Computed values

| compound | space group | system | experimental value | theory | result |
|---|---|---|---|---|---|
| Sc2MgAu4Ga2 | Amm2 | - | - | r²SCAN | ρ_calc 10.54 g/cm^3; energy above the convex hull of competing phases 44 meV atom⁻¹; cohesive energy per atom 3.90 eV per atom; density of states at the Fermi level 0.52 per eV per atom |
| TiAsI3Cl4 | P6_3mc | - | - | r2SCAN+D4 | ρ_calc 3.17 g/cm^3 |
| tetragonal BaNi2As2 | I4/mmm | - | - | PBEsol | ρ_calc 6.97 g/cm^3; density of states at the Fermi level 0.75 per eV per atom |
| CaCl2 | P-3m1 | - | CaCl2 (Pnnm): density = 2.15 g/cm³ (given as specific gravity), cohesive energy = 4.23 eV per atom | r2SCAN+rVV10 | ρ_calc 2.23 g/cm^3; cohesive energy per atom 4.39 eV per atom |
| CeVB4 | P6/mmm | - | - | r²SCAN | ρ_calc 6.59 g/cm^3; energy above the convex hull of competing phases 33 meV atom⁻¹; cohesive energy per atom 6.26 eV per atom; density of states at the Fermi level 0.57 per eV per atom |
| HfO2 | P42/nmc | - | HfO2 (phase not stated): cohesive energy = 7.98 eV per atom (atomization enthalpy at 298 K, from measured heats, thermochemical cycle); HfO2 (tetragonal, P42/nmc): density = 10.1 g/cm³ | r²SCAN | ρ_calc 10.50 g/cm^3; energy above the convex hull of competing phases 48 meV atom⁻¹; cohesive energy per atom 7.77 eV per atom |
| La2Al3I12Cl3 | R3 | - | - | r²SCAN | ρ_calc 2.57 g/cm^3; energy above the convex hull of competing phases 21 meV atom⁻¹; cohesive energy per atom 3.25 eV per atom |
| TmNi2Sn | Fm-3m | NSP calculation | - | r²SCAN | ρ_calc 10.43 g/cm^3; density of states at the Fermi level 0.631 per eV per atom |
| HfAuGa | P-6m2 | - | - | r²SCAN | ρ_calc 13.88 g/cm^3; cohesive energy per atom 4.76 eV per atom; density of states at the Fermi level 0.45 per eV per atom |
| MnBr3 | R3 | - | - | r2SCAN+rVV10 | ρ_calc 4.51 g/cm^3; energy above the convex hull of competing phases -7 meV atom⁻¹; cohesive energy per atom 2.90 eV per atom |
| RbNbCl6 | C2/c | - | - | PBE | ρ_calc 2.29 g/cm^3; energy above the convex hull of competing phases -24 meV atom⁻¹; cohesive energy per atom 3.59 eV per atom |
| GdAlO3 perovskite | Pnma | - | density = 7.4 g/cm³ (perovskite, theoretical full density) | r²SCAN | ρ_calc 7.44 g/cm^3; energy above the convex hull of competing phases -20 meV atom⁻¹; cohesive energy per atom 6.81 eV per atom |